Simulation summary

DFT-PBEsol predicts that a neutral Hf interstitial in Hf4GeC2S (P-6m2) (32-atom cell, from the pure elements) (remark: doubtful) has a defect formation enthalpy ΔHf of 2.58 eV. DFT-HSE06 predicts that Sn2Ni3Sb (Cmcm) has a computed E_gap of 0.00 eV. vdW-DF-cx predicts that P_Te in Ti3S5Te (P3m1) (1 in 4) (remark: doubtful: it includes the strain energy of another functional's geometry) has a substitution energy E_sub of 0.52 eV. DFT-PBEsol predicts that NiFe7 (R-3m) has an electronic DOS in a window of about ±0.4 eV centered on the Fermi energy of 1.069 states/eV per atom, a spin polarization near EF of -8.60 % and a maximum local spin moment of 2.521 μB. DFT-r2SCAN gives the (100) NiNb8 surface (I4/mmm) (19.1 Å film) an average nearest-neighbour interatomic distance of 2.704 angstrom, a slab thickness between the outermost nuclei of 17.41 angstrom and a minimum interatomic distance of 2.342 angstrom. PBEsol+DMFT predicts that the (010) Hf3Co2Ge4 surface (C2/m) (4.0 Å film) has a computed E_gap of 0.00 eV. DFT-r2SCAN gives irarsite (IrAsS) (P213) a computed E_gap of 1.88 eV. DFT-PBEsol gives Pb_Y in AlB2-type YB2 (P6/mmm) (1 in 8) a substitution energy E_sub of 3.86 eV. DFT-r2SCAN gives the (001) BiPdAs surface (P213) (9.5 Å film) an average nearest-neighbour interatomic distance of 2.554 angstrom, a slab thickness between the outermost nuclei of 7.822 angstrom and a minimum interatomic distance of 2.436 angstrom. MS-PBEl gives a (0001) film of Ba (about 14 Å thick, with Ca for the outermost Ba) a vacuum work function of 2.46 eV. DFT-PBEsol predicts that the (11-20) Ga4PdRh2Y surface (R-3m) (4.2 Å film) has a surface energy of 1.45 J/m^2. r2SCAN+D3(BJ) gives CuPd2Sc3 (P4/mmm) a ΔEf of -0.72 eV atom⁻¹. MACE-MPA-0 (machine-learned potential) gives the (100) surface of Ti3Ge2 (P4/mbm) (6.7 Å film) a surface energy of 2.14 J/m^2. Stillinger-Weber (force field) gives Hg3TeSe2 (Pm) a K0 of 48 GPa. HISS gives In3PdSc4 (P4/mmm) a K0 of 81 GPa. DFT-r2SCAN predicts that Pt_Ni in ε-Ni3N (1 in 18) has a unit cell dimension a of 4.609 angstrom, a unit-cell parameter c of 4.273 angstrom, an avg. dopant–NN distance (2 neighbors) of 2.079 angstrom and a relative variation of the volume per atom of 2.661 %. SOGGA11 gives Au_Cd (site 2 of 2) in Zn3Cd2MgSe6 (Cm) (1 in 6) (remark: doubtful: it includes the strain energy of another functional's geometry) a substitution energy E_sub of 2.39 eV. DFT-r2SCAN gives the (100) surface of SrMgAg (P4/nmm) (4.5 Å film) an average nearest-neighbour interatomic distance of 2.904 angstrom, a slab thickness between the outermost nuclei of 2.860 angstrom and a minimum interatomic distance of 2.767 angstrom. TPSSh gives OsRb2F2Cl4 (C2/m) (remark: doubtful) a computed widest DOS gap near the Fermi level EF of 1.474 eV. DFT-PBEsol gives the (001) Pt2YMg4 surface (P42/mnm) (4.4 Å film) (remark: doubtful) an electronic DOS in a window of about ±0.2 eV centered on the Fermi energy of 0.734 states/eV per atom. WC gives the (110) surface of BaY4In5 (P4/mmm) (5.3 Å film) (remark: doubtful: it includes the strain energy of another functional's geometry) a surface energy of 0.96 J/m^2. mBEEF predicts that the (110) surface of Pt2Ni3Al5 (P2/m) (10.9 Å film) has an electronic DOS in a window of about ±0.2 eV centered on the Fermi energy of 0.430 states/eV per atom. DFT-HSE06 gives the (11-20) surface of Ga4BP5 (R3m) (5.6 Å film) a computed direct gap Eg,dir of 0.862 eV. OFR2 predicts that the (001) Ti2Hf2N3 surface (C2/m) (15.2 Å film) (remark: doubtful: it includes the strain energy of another functional's geometry) has a surface energy of 2.19 J/m^2.